Simulation summary

According to r2SCAN+rVV10, the etch step (*Si)2(*SiCl)Si• + IF5(g) → (*Si)2(*SiCl)SiF + IF4(g) (the dangling bond taking F from IF5) on (2×1)-reconstructed Si(100) carrying one Cl on every dimer atom (cell area 1.18 nm²) (remark: this method missed its lab check on barriers; its electronic state is in doubt; semilocal DFT tends to lower or remove radicals' barriers) has a reverse barrier height referenced to the adsorbed products of 1.89 eV and a max_(i<j) (Ej − Ei) along the reaction path, including desorption of 0.36 eV.